HSE predicts that FeOF (P41212) (remark: not the ground state) has a net magnetization of 1.7 μB per atom.
r²SCAN gives BaMgZnGa2 (F222) a cell volume per atom of 24 Å³ per atom.